Computed values

AB-type thermal ALD process (A = CpRh(CO)2, B = Si₂H₆) for RhSi on Si-terminated RhSi(011) in the MnP structure (lattice constants b < a < c), doses: 10 Pa for 2 s then 100 Pa for 10 s, with 5 s purges / a mean-field microkinetic model on r2SCAN+rVV10//rev-vdW-DF2 (worse than guessing on published processes) (remark: this model missed its lab check; the model has no sink for the precursor's carbon, so any that stays limits growth; no growth of RhSi, with solid SiC favoured; that may be false, as this functional puts deposition too far uphill) / net Rh growth per cycle (100 °C) 0.00 atoms/nm² / net Si growth per cycle (100 °C) 0.00 atoms/nm² / net Rh growth per cycle (200 °C) 0.00 atoms/nm² / net Si growth per cycle (200 °C) 0.00 atoms/nm²
ABC-type thermal Rh ALD on Rh(111) (A: Rh(acac)(CO)₂, B: O₃, C: H₂), doses: 10 Pa for 2 s then 100 Pa for 10 s then 100 Pa for 10 s, with 5 s purges, acac: acetylacetonate / a mean-field microkinetic model on rev-vdW-DF2 (worse than guessing on published processes) (remark: this model missed its lab check; the model has no sink for the precursor's carbon, so any that stays limits growth; self-limited growth) / net Rh growth per cycle (100 °C) 1.7 atoms/nm² / net Rh growth per cycle (200 °C) 4.4 atoms/nm²